First-principles data

[derived from AMSET without the carriers' screening of phonons (r2SCAN's bands fitted to HSE06's, with spin-orbit coupling), and from the phonons' Boltzmann equation (r2SCAN+rVV10)] CsGe7P15 in R3m, temperature: 300: figure of merit zT at 900 K and optimal electron doping, with κ_l scaled from its 300 K value = 1.08
[derived from AMSET without the carriers' screening of phonons (r2SCAN's bands fitted to HSE06's, with spin-orbit coupling), and from the phonons' Boltzmann equation (r2SCAN+rVV10)] orthorhombic I₂SnSr₃ in Fddd, orthorhombic: figure of merit zT at 900 K and optimal electron doping, with κ_l scaled from its 300 K value = 1.94
[derived from AMSET without the carriers' screening of phonons (r2SCAN's bands fitted to HSE06's, with spin-orbit coupling), and from the phonons' Boltzmann equation (r2SCAN+rVV10)] Mg2Cd2Te3Se in C2: figure of merit zT at 900 K and optimal electron doping, with κ_l scaled from its 300 K value = 0.31
[derived from AMSET without the carriers' screening of phonons (r2SCAN's bands fitted to HSE06's, with spin-orbit coupling), and from the phonons' Boltzmann equation (r2SCAN+D4)] Lu2GeI2 in R-3m, temperature: 300: figure of merit zT at 900 K and optimal electron doping, with κ_l scaled from its 300 K value = 1.20
[derived from AMSET without the carriers' screening of phonons (r2SCAN's bands fitted to HSE06's, with spin-orbit coupling), and from the phonons' Boltzmann equation (r2SCAN)] rhombohedral CaPb₂SnTe₄ in R3̄m, rhombohedral, temperature: 900, bands: hse06, carriers: electrons, doping: 19: figure of merit zT at 900 K and optimal electron doping, with κ_l scaled from its 300 K value = 0.55
[derived from AMSET without the carriers' screening of phonons (r2SCAN's bands fitted to HSE06's, with spin-orbit coupling), and from the phonons' Boltzmann equation (r2SCAN+rVV10)] Mg2Sn2AsP3 in C2: figure of merit zT at 900 K and optimal electron doping, with κ_l scaled from its 300 K value = 0.35
[derived from AMSET without the carriers' screening of phonons (r2SCAN's bands fitted to HSE06's, with spin-orbit coupling), and from the phonons' Boltzmann equation (r2SCAN+rVV10)] rhombohedral magnesium telluride in R3̄m, rhombohedral, temperature: 300: figure of merit zT at 900 K and optimal electron doping, with κ_l scaled from its 300 K value = 0.92
[derived from AMSET without the carriers' screening of phonons (r2SCAN's bands fitted to HSE06's, with spin-orbit coupling), and from the phonons' Boltzmann equation (r2SCAN+rVV10)] tetragonal As₂PtSr₄ in I4̄2d, tetragonal, temperature: 300: figure of merit zT at 900 K and optimal electron doping, with κ_l scaled from its 300 K value = 1.28
[derived from AMSET without the carriers' screening of phonons (r2SCAN's bands fitted to HSE06's, with spin-orbit coupling), and from the phonons' Boltzmann equation (r2SCAN+rVV10)] Pb3Te2Se in P-3m1, temperature: 300: figure of merit zT at 900 K and optimal electron doping, with κ_l scaled from its 300 K value = 0.87
[derived from AMSET without the carriers' screening of phonons (r2SCAN's bands fitted to HSE06's, with spin-orbit coupling), and from the phonons' Boltzmann equation (r2SCAN)] wurtzite gallium monophosphide in P6₃mc, hexagonal, temperature: 300: figure of merit zT at 900 K and optimal electron doping, with κ_l scaled from its 300 K value = 0.37
[derived from AMSET without the carriers' screening of phonons (r2SCAN's bands fitted to HSE06's, with spin-orbit coupling), and from the phonons' Boltzmann equation (r2SCAN+rVV10)] tetragonal cadmium diarsenide in I4₁22, tetragonal, temperature: 300: figure of merit zT at 900 K and optimal electron doping, with κ_l scaled from its 300 K value = 1.02
[derived from AMSET without the carriers' screening of phonons (r2SCAN's bands fitted to HSE06's, with spin-orbit coupling), and from the phonons' Boltzmann equation (r2SCAN)] rhombohedral BaBi₂Mg₄Sn in R3̄m, rhombohedral, temperature: 900, bands: hse06, carriers: electrons, doping: 19: figure of merit zT at 900 K and optimal electron doping, with κ_l scaled from its 300 K value = 1.13
[derived from AMSET without the carriers' screening of phonons (r2SCAN's bands fitted to HSE06's, with spin-orbit coupling), and from the phonons' Boltzmann equation (r2SCAN)] monoclinic Cd₂O₈Te₃ in C2/c, monoclinic, temperature: 900, bands: hse06, carriers: electrons, doping: 19: figure of merit zT at 900 K and optimal electron doping, with κ_l scaled from its 300 K value = 0.26
[derived from AMSET without the carriers' screening of phonons (r2SCAN's bands fitted to HSE06's, with spin-orbit coupling), and from the phonons' Boltzmann equation (r2SCAN+U)] monoclinic Cu₂MoO₄ in C2/c, monoclinic, temperature: 300: figure of merit zT at 900 K and optimal electron doping, with κ_l scaled from its 300 K value = 0.44
[derived from AMSET without the carriers' screening of phonons (r2SCAN's bands fitted to HSE06's, with spin-orbit coupling), and from the phonons' Boltzmann equation (r2SCAN+U)] monoclinic Ca₂O₈W₃ in Cm, monoclinic: figure of merit zT at 900 K and optimal electron doping, with κ_l scaled from its 300 K value = 0.060
[derived from AMSET without the carriers' screening of phonons (r2SCAN's bands fitted to HSE06's, with spin-orbit coupling), and from the phonons' Boltzmann equation (r2SCAN)] monoclinic O₈Pd₃Sn in P2₁/c, monoclinic: figure of merit zT at 900 K and optimal electron doping, with κ_l scaled from its 300 K value = 0.19